Computed values

Q: What does PBE0-D3(BJ)//ωB97X-D3(BJ) give for the gas-phase dissociative electron attachment e⁻ + BCl2(StBu) → BCl(StBu)⁻ + Cl (remark: not checked against measurements)?
A: The thermochemical reaction threshold ΔE(0 K) is 3.98 eV.

Task: estimate the PBE0-D3(BJ)//ωB97X-D3(BJ) result for the gas-phase dissociative electron attachment e⁻ + WF5(NHMe) → WF5⁻ + NHMe (remark: not checked against measurements).
Answer: thermochemical reaction threshold ΔE(0 K) 0.98 eV

Task: estimate the CCSD(T)//ωB97X-D3(BJ) result for the gas-phase dissociative ionization e⁻ + GeH3Ph → GeH3 + Ph⁺ + 2 e⁻ (remark: not checked against measurements).
Answer: thermochemical reaction threshold ΔE(0 K) 12.01 eV

Task: estimate the ωB97M-V//ωB97X-D3(BJ) result for the gas-phase dissociative electron attachment e⁻ + Cu(NH2)2 → Cu(NH2) + NH2⁻ (remark: not checked against measurements; the double hybrid and the other functionals disagree).
Answer: thermochemical reaction threshold ΔE(0 K) 1.98 eV

Q: What does B2GP-PLYP-D3(BJ)//ωB97X-D3(BJ) give for the gas-phase dissociative ionization e⁻ + ZrCl3(OMe) → ZrCl2(OMe)⁺ + Cl + 2 e⁻ (remark: not checked against measurements)?
A: The thermochemical reaction threshold ΔE(0 K) is 12.14 eV.

Task: estimate the PBE0-D3(BJ)//ωB97X-D3(BJ) result for dissociative electron capture by gaseous TiCl(OH)2 to form the TiCl(OH)⁻ anion and neutral OH (remark: not checked against measurements).
Answer: thermochemical reaction threshold ΔE(0 K) 4.24 eV

Q: What does r²SCAN-D4//ωB97X-D3(BJ) give for the loss of H⁻ from TeH(NCO) on gas-phase electron attachment to leave neutral Te(NCO) (remark: not checked against measurements)?
A: The thermochemical reaction threshold ΔE(0 K) is 1.84 eV.

Task: estimate the B2GP-PLYP-D3(BJ)//ωB97X-D3(BJ) result for the loss of Cl⁻ from Ti(SiH3)Cl3 on gas-phase electron attachment to leave neutral Ti(SiH3)Cl2 (remark: not checked against measurements).
Answer: thermochemical reaction threshold ΔE(0 K) 0.94 eV